DFT results

## orthorhombic F8GePd [Imm2], species: F2
r2SCAN results
mean ΔE for complete F2 loss: 4.65 eV per molecule
theoretical gravimetric F2 release capacity: 45.9 %

## hexagonal AsF5 (arsenic pentafluoride) [P63/mmc], species: F2
rev-vdW-DF2 results
mean ΔE for complete F2 loss: 4.98 eV per molecule
theoretical gravimetric F2 release capacity: 55.9 %